We ran r2SCAN+rVV10 with HSE06 band edges on the tetragonal Na₂HgO₂ (001)/orthorhombic GaO₂H (100) interface and found that its VBO (Na₂HgO₂ relative to GaO₂H) is 2.56 eV and its CBO (Na₂HgO₂ relative to GaO₂H) is -0.170 eV. We ran HSE06 + SOC on an Al₀.₁₂₅Ga₀.₈₇₅As₀.₀₆₂₅P₀.₉₃₇₅/AlGaP (Al content 68.75%) heterostructure, coherently strained to (110)-oriented Al₀.₂₅Ga₀.₇₅P and found that its CBO (Al₀.₆₈₇₅Ga₀.₃₁₂₅P relative to Al₀.₁₂₅Ga₀.₈₇₅As₀.₀₆₂₅P₀.₉₃₇₅) is -0.339 eV, its VBO (Al₀.₁₂₅Ga₀.₈₇₅As₀.₀₆₂₅P₀.₉₃₇₅ relative to Al₀.₆₈₇₅Ga₀.₃₁₂₅P) is 0.379 eV, its calculated band gap of Al₀.₁₂₅Ga₀.₈₇₅As₀.₀₆₂₅P₀.₉₃₇₅ is 2.17 eV and its calculated band gap of Al₀.₆₈₇₅Ga₀.₃₁₂₅P is 2.21 eV.